1. monoclinic gallium(III) oxide, Re dopant on a Ga site (Re<sub>Ga</sub>), charge +2, spin 1, on the Ga site with 6 O at a mean 2.00 Å, about C1 symmetry, nucleus: O with 2 Ga at 1.87 to 2.01 Å and 1 Re at 1.98 Å, 1.98 Å from the atom with the most spin: DD-PBE0 on HSE06 geometries isotropic hyperfine interaction with the oxygen-17 nucleus -4.87 MHz, electron–nuclear dipolar coupling constant T for ¹⁷O (A∥ = A<sub>iso</sub> + 2T) -6.22 MHz, ¹⁷O quadrupolar coupling constant C<sub>Q</sub> 5.07 MHz, ∫(ρ↑ − ρ↓) dV over the atom's Voronoi cell 0.130 electrons
2. amorphous Si<sub>3</sub>N<sub>4</sub> substrate covered with NH<sub>2</sub> at 4.3 per nm² and NH at 4.3 per nm², etch step (*N)2(*NH)Si(NH2) + HCl(g) → (*N)2(*NH)SiCl + NH3(g) (HCl replacing NH2), initial coordination shell of the reacting Si: 4 N at 1.71, 1.71, 1.81 and 1.85 Å, scissile bond 1.71 Å, supercell area 1.16 nm²: RPBE//r²SCAN+rVV10 (remark: r2SCAN+rVV10 missed its lab check on barriers; a higher saddle may lie on the way; its edge-sharing tetrahedra may be unusually reactive; one patch of a glass that a learned potential made; one site of one small amorphous model; the saddle covers only a later part of the step; the surface is metastable, as it has a lower form) transition state energy E<sub>TS</sub> referenced to the free reactants 0.98 eV
3. aqueous Si(NH<sub>2</sub>)<sub>3</sub>-OSiH<sub>3</sub> + H<sub>3</sub>PO<sub>4</sub> + H<sub>3</sub>O⁺ reaction (Si–O cleavage, silicon oxynitride cluster model), 3 additional explicit water molecules, 1 M preassociated etchant, associative pathway: ωB97M-V/SMD//B3LYP-D4 (remark: this method missed its lab check; the change with temperature is unreliable; probably overstates the barrier, as another protonated group would leave first) free energy of activation ΔG<sub>act</sub> (80 °C, max. rise from reactants or any prior minimum) 77.5 kJ/mol, log₁₀(k<sub>TST</sub>/s⁻¹) per bond (80 °C, [preassociated etchant] = 1 M) 1.4, free energy of activation ΔG<sub>act</sub> (160 °C, max. rise from reactants or any prior minimum) 78.8 kJ/mol, log₁₀(k<sub>TST</sub>/s⁻¹) per bond (160 °C, [preassociated etchant] = 1 M) 3.5
4. amorphous ternary oxide containing indium and zinc in a mole ratio of 2 to 1, H atom (of a hydroxyl; nearest O at 0.989 and 1.77 Å; its O has In at 2.07 Å (which has 5 O), In at 2.15 Å (6 O)) at interstitial H (charge +1; as a hydroxyl; nearest metals Zn at 2.4 Å, In at 2.6 Å, In at 2.7 Å, In at 2.7 Å and Zn at 3.0 Å): HSE06 on r²SCAN geometries (remark: such values missed their lab check, which had only other elements; a learned potential made the glass; includes a lasting rearrangement of the glass) ²H quadrupolar coupling constant (C_Q) 0.218 MHz, electric field gradient asymmetry parameter 0.07
5. Si–Ge bond oxidation in Si(GeH<sub>3</sub>)(OH)<sub>2</sub>-GeH<sub>3</sub> (SiGe cluster model) by aqueous H<sub>2</sub>O<sub>2</sub>, stepwise oxidative pathway, 1 M etchant, 2 added explicit waters: r²SCAN-D4/SMD//B3LYP-D4 (remark: this method missed its lab check; a lower path may exist; ωB97M-V's barriers for Ge and SiGe are far above those from measured etch rates) free energy of activation ΔG<sub>act</sub> (25 °C, max. rise from reactants or any prior minimum) 85.8 kJ/mol, decadic logarithm of the Eyring–Polanyi rate per bond in s⁻¹ at 25 °C with etchant at 1 mol dm⁻³ -2.2
6. reaction Mo(PhEt)2* → Mo(PhEt)* + PhEt* on Mo(110) precovered with 9.1 NH per nm², 1.75 nm² cell, PhEt: ethylbenzene: rev-vdW-DF2 (remark: this method missed its lab check on clean surfaces' barriers; the layer has a lower arrangement that the search missed; the path may rise further; only an estimate, as no saddle converged) transition-state energy referenced to the vapour-phase reactant 0.78 eV
7. rhombohedral yttrium oxyfluoride (R-3m, rhombohedral), K dopant on an Y site (K<sub>Y</sub>): HSE06 (remark: this charge state isn't settled) d<sub>min</sub>(K–F), q = -1 2.44 Å, displacement of K from the lattice site in charge state -1 0.21 Å
8. unmodified ZrO<sub>2</sub>(-111) in the monoclinic phase, ordered monolayer of the phosphonic acid C12H11O3P (R-PO(OH)2 → RPO3H* + H*, R = biphenyl-4-yl, H* on a surface anion), 2.25 molecules per square nanometre, with 1 in the computational cell: BEEF-vdW on rev-vdW-DF2 geometries (remark: not checked against measurements; protons moved, so the layer isn't quite the equation's product) SAM formation energy per molecule vs the unfunctionalized surface and gas-phase precursor (negative if exothermic) -3.05 eV
9. gaseous P(NH2)(NHtBu)2, name: aminobis(tert-butylamino)phosphine: ωB97M-V//ωB97X-D3(BJ) N 2p AO contribution to the ionized MO (vertical ionization) 37 %, P 3p AO contribution to the ionized MO (vertical ionization) 35 %, P 3s AO contribution to the ionized MO (vertical ionization) 14 %, H 1s AO contribution to the ionized MO (vertical ionization) 6 %, RMS radius of the orbital vacated by vertical ionization 1.9 Å
10. amorphous In-Ga-Zn-O (In:Ga:Zn = 2:1:3), O atom (bonded to 1 In and 3 Zn; 3.95 Å from the defect) at an O vacancy holding two H (charge 0; as two H on metals; the missing O was bonded to 3 In and 1 Zn; nearest metals In at 2.0 Å, Zn at 2.3 Å, In at 2.5 Å, In at 2.5 Å and Zn at 2.6 Å): r2SCAN (remark: such values missed their lab check; a learned potential made the glass) electric quadrupole coupling constant C_Q of the O-17 nucleus -2.84 MHz, electric field gradient asymmetry parameter 0.35
11. one Se atom on free-standing monolayer h-BN with a single B vacancy whose 3 rim atoms are replaced by O: HSE06-D3(BJ) on r²SCAN+rVV10 geometries (remark: barely checked against measurements) E<sub>b</sub> (most stable site, vs. free atom, positive when bound) 0.52 eV, ΔE<sub>trap</sub> at the deepest site (relative to a pristine-sheet adatom, negative if trapped) -0.04 eV
12. amorphous ternary oxide containing indium and zinc in a mole ratio of 5 to 1, In atom (bonded to 5 O and 1 H; to 6 O without the defect; 2.09 Å from the defect) at an O vacancy holding two H (charge +2; as one H on metal and a hydroxyl; the missing O was bonded to 3 In; nearest metals In at 1.9 Å, In at 2.2 Å, In at 2.7 Å, In at 3.1 Å and In at 3.3 Å): r2SCAN (remark: not checked against measurements; a learned potential made the glass; without the cell's charged background, about 0.2 eV higher per unit of positive charge; with the core hole its sign may differ) In 1s binding energy shift without final-state effects, relative to the In average in the defect-free film 0.65 eV, initial-state In 1s core-level shift (CLS) from the same atom's binding energy in the pristine structure 0.22 eV
13. Co(CH<sub>2</sub>CHCH<sub>2</sub>)(CO)* dissociation into Co(CH<sub>2</sub>CHCH<sub>2</sub>)* and CO* on the Co/Si-terminated CoSi<sub>2</sub>(110) surface: RPBE//rev-vdW-DF2 energy barrier for the surface reaction from the adsorbed initial state 0.27 eV
14. Pd-substituted NiSi<sub>2</sub>(111) (Si-terminated, one Si → Pd, site depth 1.4 Å): rev-vdW-DF2 (remark: this method missed its lab check on pure metals) formation energy of substitutional Pd on the Si site (referenced to the elemental solids) -0.16 eV, energy change on moving the impurity to this site from an equivalent site 4.6 Å below the surface 0.44 eV
15. gas-phase protolysis Sc(Me-amd)3 + N2H4 → Sc(Me-amd)2(NH2NH) + HMe-amd, HMe-amd: N,N'-dimethylacetamidine, Me-amd: N,N'-dimethylacetamidinate: transition-state theory with Eckart tunneling on PW6B95-D3(BJ)//ωB97X-D3(BJ) (remark: the same calculation in ωB97M-V missed its lab check on rates; overstated, as the saddle lies below the reactants) log10 of the bimolecular rate constant in cm³/(molecule·s) at 100 °C (high-pressure limit) -14.5, log10 of the bimolecular rate constant in cm³/(molecule·s) at 200 °C (high-pressure limit) -13.4, log10 of the bimolecular rate constant in cm³/(molecule·s) at 300 °C (high-pressure limit) -13.6, log10 of the bimolecular rate constant in cm³/(molecule·s) at 400 °C (high-pressure limit) -13.8
16. SiH<sub>2</sub>ClCH<sub>3</sub> + Al(CH<sub>3</sub>)<sub>3</sub> → SiH<sub>2</sub>(CH<sub>3</sub>)<sub>2</sub> + Al(CH<sub>3</sub>)<sub>2</sub>Cl (gas-phase ligand exchange): PW6B95-D3(BJ)//ωB97X-D3(BJ) (remark: not checked against measurements) activation enthalpy ΔH‡ at 298 K for the singlet pathway from isolated reactants 63.6 kJ/mol